{"compound": "Ag8 In1", "space_group": "I4/mmm", "method": "DFT-r2SCAN", "real part of the dielectric function at 633 nm": -18, "ε″(633 nm)": 2.9}